Calculated properties

With PBE, we obtain for Zr2Ta3B3N2 (Cmcm, orthorhombic) an enthalpy of formation of -1.17 eV/atom.
Calculations on Nb9O18I10 (C2/m) with r²SCAN+rVV10 yield an enthalpy of formation of -2.17 eV/atom.
With r²SCAN, we obtain for Cu3Fe3O8 (R-3m, rhombohedral) an enthalpy of formation of -1.20 eV/atom.
With r²SCAN+rVV10, we obtain for NaHg2O2I (P6_222, hexagonal) an enthalpy of formation of -0.84 eV/atom.
With r²SCAN, we obtain for Na2AgZnF6 (P2_1/c, monoclinic) an enthalpy of formation of -2.36 eV/atom.
With r²SCAN, we obtain for Ba2RuH4 (I4/mmm) an enthalpy of formation of -0.51 eV/atom.
With r²SCAN, we obtain for HfAs2O6F2 (P-3, trigonal) an enthalpy of formation of -2.23 eV/atom.
Calculations on Fe5O6(OH)2 (Imm2, orthorhombic) with r²SCAN yield an enthalpy of formation of -1.46 eV/atom.
Calculations on NaLi2AlF6 (P4_2/n, tetragonal) with r²SCAN yield an enthalpy of formation of -3.45 eV/atom.
Calculations on Ti2Re4Fe7 (R-3m) with LDA yield an enthalpy of formation of -0.19 eV/atom.
Calculations on WNCl3 (P4_2nm, tetragonal) with rev-vdW-DF2 yield an enthalpy of formation of -0.79 eV/atom.
With PBEsol, we obtain for Li2YScO4 (P2/c, monoclinic) an enthalpy of formation of -3.01 eV/atom.
Calculations on Zr2O3Se (P2_1/m, monoclinic) with r²SCAN yield an enthalpy of formation of -3.15 eV/atom.
Calculations on K2BaCoO4 (I-42m) with r²SCAN+U yield an enthalpy of formation of -1.68 eV/atom.
Calculations on Ba3FeO5 (Ibam, orthorhombic) with r²SCAN yield an enthalpy of formation of -2.52 eV/atom.
Calculations on SrCa2UN4 (Fmm2, orthorhombic) with r²SCAN yield an enthalpy of formation of -1.40 eV/atom.
Calculations on CoSi3P3 (Cm) with PBE yield an enthalpy of formation of -0.33 eV/atom.
With r²SCAN, we obtain for K4ZnFe2GeO8 (P1, triclinic) an enthalpy of formation of -1.83 eV/atom.
Calculations on ZrCdAl2 (P4/mmm, tetragonal) with r²SCAN yield an enthalpy of formation of -0.39 eV/atom.
Calculations on Th (Fm-3m) (no spin) with r²SCAN yield an enthalpy of formation of 0.00 eV/atom.
With PBE, we obtain for PrRu2In2B (P4/mmm, tetragonal) an enthalpy of formation of -0.32 eV/atom.
With r²SCAN, we obtain for Mn3Pt2CuSb3 (Imm2) an enthalpy of formation of -0.46 eV/atom.
With r²SCANh, we obtain for Ba2GaNbO6 (P-3m1, trigonal) an enthalpy of formation of -2.94 eV/atom.
With HSEsol, we obtain for Zn2BPS6 (C2, monoclinic) an enthalpy of formation of -0.57 eV/atom.